Simulation summary

compound; space group; theory; total magnetic moment per atom [Bohr magnetons per atom]
Ba2Fe3CuGa10; Cm; MGGAC; 0.39